DFT results

According to rev-vdW-DF2//r2SCAN+rVV10, H-covered Mo(100) at a coverage of 15.2 H atoms/nm², starting from the clean surface (surface area of 0.79 nm² per cell) (remark: r2SCAN+rVV10 missed its lab check on level shifts; r2SCAN+rVV10's magnetism here may be an artefact) has a work function of 5.10 eV and a change in work function from the unmodified surface of 0.74 eV. According to RPBE on rescaled r2SCAN geometries, an unsupported Ø 1.02 nm nanowire with [110] axial orientation, made of TaN (tantalum nitride) in Fm-3m (wire stoichiometry Ta12N12, 24 atoms in the 1D unit cell) (remark: this method missed its lab check on elements' work functions) has a work function of 3.99 eV. At the rev-vdW-DF2 level, layer of O adatoms on the Al-terminated (100) surface of NiAl (in-plane cell area 1.0 nm²) (remark: the surface itself rearranges; may be far too high, as forms that rebuild the surface were set aside) shows a work function (8.0 per nm²) of 4.51 eV and a mean Bader charge per adsorbate (8.0 per nm²) of -1.72 e. According to RPBE on rescaled r2SCAN geometries, an isolated 0.64 nm thick (010) slab of Cu3Al in Pmmn (Al/Cu-terminated on both sides, 5 atomic layers, axes chosen so that a is shorter than b) (remark: this method missed its lab check on elements' work functions) has a work function of 4.31 eV. At the r²SCAN level, an isolated 0.62 nm thick (110) slab of CoSi (cobalt monosilicide) in P213 (12 atomic layers, Si-terminated on both faces and cut 0.58 Å above the next Co/Si layer, with an ordered N adlayer of 3.7 atoms/nm² on the top face) (remark: this method missed its lab check on elements' work functions; magnetic here, unlike the bulk, perhaps spuriously; the adsorbed layer is unstable against desorbing as molecules) shows a work function (mean of the top and bottom faces) of 4.97 eV. At the PBEsol on rescaled r2SCAN geometries level, an isolated 1.09 nm thick (111) slab of Nb3Al (triniobium aluminide) in Pm-3n (15 atomic planes thick, aluminum outermost on each side) (remark: this method missed its lab check on elements' work functions) shows a work function of 4.01 eV. At the PBEsol on rescaled r2SCAN geometries level, an unsupported Ø 0.45 nm nanowire with [100] axial orientation, made of TiSi2 (titanium disilicide) in Cmcm (wire stoichiometry TiSi3, 4 atoms in the 1D unit cell) (remark: this method missed its lab check on elements' work functions; partly reconstructed from the ideal cut) shows a work function of 4.06 eV. According to rev-vdW-DF2, the NH2 adlayer on the Al-terminated Ni2Al3(10-11) surface (in-plane cell area 1.21 nm²) (remark: the surface itself rearranges; at best metastable in rev-vdW-DF2) has a work function (14.9 per nm²) of 2.64 eV and a mean Bader charge per adsorbate (14.9 per nm²) of -0.86 e. According to rev-vdW-DF2, Rh(100) slab with a NH2 adsorbate layer (in-plane cell area 1.16 nm²) has a work function (0.9 per nm²) of 4.99 eV, a mean Bader charge per adsorbate (0.9 per nm²) of -0.23 e, a work function (3.4 per nm²) of 3.97 eV, a mean Bader charge per adsorbate (3.4 per nm²) of -0.26 e, a work function (5.2 per nm²) of 3.48 eV and a mean Bader charge per adsorbate (5.2 per nm²) of -0.28 e. At the r2SCAN+rVV10 level, F-covered Ir(100) at a coverage of 6.8 F atoms/nm², starting from the clean surface (surface area of 1.18 nm² per cell) (remark: this method missed its lab check on level shifts) shows a work function of 6.29 eV and a change in work function from the unmodified surface of 0.56 eV. According to PBEsol on rescaled r2SCAN geometries, an isolated 2.91 nm thick (10-10) slab of Cu2Al3 in P-3m1 (25 atomic planes thick, aluminum outermost on each side) (remark: this method missed its lab check on elements' work functions) has a work function of 4.37 eV. At the RPBE on rescaled r2SCAN geometries level, an isolated 0.65 nm thick (111) slab of HfN (hafnium nitride) in Fm-3m (5 atomic planes thick, hafnium outermost on each side) (remark: this method missed its lab check on elements' work functions) shows a work function of 4.32 eV. According to r2SCAN+rVV10, CoSi2(111) with an Si-Co-Si surface trilayer, originally bare, with an adsorbed Cl density of 0.9 atoms nm⁻² (surface area of 1.10 nm² per cell) has a work function of 5.22 eV and a change in work function from the unmodified surface of -0.11 eV. At the r²SCAN level, an isolated 1.13 nm thick (112) slab of NbAs (niobium arsenide) in I41md (non-symmetric slab, 10 layers of atoms, niobium-terminated upper face decorated with ordered hydrogen adatoms at an areal density of 3.2 nm⁻²) (remark: this method missed its lab check on elements' work functions; magnetic here, unlike the bulk, perhaps spuriously) shows a work function (mean of the top and bottom faces) of 4.28 eV. At the RPBE on rescaled r2SCAN geometries level, an isolated 0.64 nm thick (110) slab of AuAl2 (purple plague) in Fm-3m (3-layer slab) (remark: this method missed its lab check on elements' work functions) shows a work function of 4.43 eV. At the RPBE//r2SCAN+rVV10 level, the clean ZrN(100) surface after uptake of 9.5 F atoms/nm² (surface area of 0.84 nm² per cell) (remark: a rebuilt layer, which a real surface needn't reach; its electronic state is in doubt) shows a work function of 5.21 eV and a change in work function from the unmodified surface of 3.08 eV. According to PBEsol on rescaled r2SCAN geometries, a free-standing 2.97 nm thick (112) film of Al3Ti in I4/mmm (D022 structure, 13 atomic layers) (remark: this method missed its lab check on elements' work functions) has a work function of 4.19 eV. According to rev-vdW-DF2, an adlayer of NiCp on Ni/Si-terminated NiSi(010) (axes b < a < c) (in-plane cell area 1.73 nm²) (remark: a forced packing, past saturation) has a work function (4.6 per nm²) of 4.45 eV, a mean Bader charge per adsorbate (4.6 per nm²) of -0.47 e, a work function (5.2 per nm²) of 4.61 eV and a mean Bader charge per adsorbate (5.2 per nm²) of -0.27 e. According to RPBE//r2SCAN+rVV10, F-covered Au(100) at a coverage of 3.0 F atoms/nm², starting from the clean surface (surface area of 1.34 nm² per cell) (remark: r2SCAN+rVV10 missed its lab check on level shifts) has a work function of 5.84 eV and a change in work function from the unmodified surface of 0.99 eV. According to RPBE on rescaled PBEsol geometries, an unsupported Ø 0.99 nm nanowire with [110] axial orientation, made of Ni (nickel) in Fm-3m (periodic cell containing 18 atoms) (remark: this method missed its lab check on elements' work functions) has a work function of 4.52 eV. At the PBEsol on rescaled r2SCAN geometries level, an isolated 0.8 nm thick (010) slab of Ru2Si in Pnma (4-layer slab) (remark: this method missed its lab check on elements' work functions) shows a work function of 4.88 eV. At the rev-vdW-DF2 level, CH3* on Al/Ru-terminated RuAl(110) (in-plane cell area 1.01 nm²) shows a work function (10.9 per nm²) of 4.50 eV, a mean Bader charge per adsorbate (10.9 per nm²) of -0.35 e, a work function (11.8 per nm²) of 4.10 eV and a mean Bader charge per adsorbate (11.8 per nm²) of -0.37 e. At the r²SCAN level, an isolated 1.17 nm thick (10-10) slab of Ru (ruthenium) in P63/mmc (10-atomic-layer film, two Ru-terminated surfaces, each with a first interlayer distance of 0.78 Å as cleaved, 8.7 F adatoms per nm² in an ordered array on the upper one) (remark: this method missed its lab check on elements' work functions; magnetic here, unlike the bulk, perhaps spuriously) shows a work function (mean of the top and bottom faces) of 5.65 eV. At the RPBE on rescaled r2SCAN geometries level, an isolated 1.19 nm thick (110) slab of ZrSi2 (zirconium disilicide) in Cmcm (20-layer slab, Si-terminated on both sides, outermost Si–Si interlayer spacing 0.37 Å before relaxation) (remark: this method missed its lab check on elements' work functions) shows a work function of 4.85 eV. According to r²SCAN, an isolated 1.46 nm thick (110) slab of OsSi (osmium monosilicide) in Pm-3m (7-layer slab) (remark: this method missed its lab check on elements' work functions) has a work function of 5.09 eV. According to RPBE on rescaled r2SCAN geometries, a free-standing 1.36 nm diameter [110] nanowire of Al3Zr in I4/mmm (D023 structure, 48 atoms per repeat, as Al36Zr12) (remark: this method missed its lab check on elements' work functions) has a work function of 3.86 eV. According to RPBE on rescaled r2SCAN geometries, an unsupported Ø 0.87 nm nanowire with [010] axial orientation, made of PdSi (palladium monosilicide) in Pnma (wire stoichiometry Pd7Si7, 14 atoms in the 1D unit cell) (remark: this method missed its lab check on elements' work functions) has a work function of 4.44 eV. According to rev-vdW-DF2//r2SCAN+rVV10, initially bare Al(100), after adsorbing 3.1 Br per nm² (1.27 nm² cell) (remark: a rebuilt layer, which a real surface needn't reach; r2SCAN+rVV10 missed its lab check on level shifts) has a work function of 5.08 eV and a change in work function from the unmodified surface of 0.64 eV. At the r²SCAN level, an unsupported Ø 1.58 nm nanowire with [110] axial orientation, made of NbP (niobium phosphide) in I41md (wire stoichiometry Nb29P29, 58 atoms in the 1D unit cell) (remark: this method missed its lab check on elements' work functions; partly reconstructed from the ideal cut; magnetic here, unlike the bulk, perhaps spuriously) shows a work function of 4.13 eV. According to PBEsol on rescaled r2SCAN geometries, a free-standing 1.13 nm thick (10-10) film of VSi2 in P6222 (17 atomic layers, both faces Si-terminated and cut 0.64 Å above the next Si layer) (remark: this method missed its lab check on elements' work functions) has a work function of 4.40 eV. At the rev-vdW-DF2 level, an adlayer of acac on Pt(111) (1.69 nm² cell, acac: acetylacetonate) shows a work function (2.4 per nm²) of 3.99 eV, a mean Bader charge per adsorbate (2.4 per nm²) of -0.42 e, a work function (3.0 per nm²) of 3.83 eV, a mean Bader charge per adsorbate (3.0 per nm²) of -0.24 e, a work function (3.5 per nm²) of 4.37 eV and a mean Bader charge per adsorbate (3.5 per nm²) of -0.21 e. According to RPBE on rescaled r2SCAN geometries, an isolated 1.19 nm thick (111) slab of Ag (silver) in Fm-3m (slab of 5 atomic layers, ordered F adlayer (6.9 atoms/nm²) on the top surface) (remark: this method missed its lab check on elements' work functions) has a work function (mean of the top and bottom faces) of 5.36 eV.